Simulation summary

Compound & System & Functional & Mo–F distance (bond broken in the reaction) [angstrom] & Mo-F Mayer bond order (bond broken by the reaction) & H–N distance (bond broken in the reaction) [angstrom] & H-N Mayer bond order (bond broken by the reaction) & d(Mo–N) for the bond formed by the reaction [angstrom] & Mayer bond order for the molybdenum–nitrogen bond established in the course of the reaction \\
\hline
the reactant complex of the gas-phase protolysis MoF5 + N2H4 → Mo(NH2NH)F4 + HF & doublet & ωB97X-D3(BJ) & 1.89 & 0.86 & 1.02 & 0.98 & 2.23 & 0.60 \\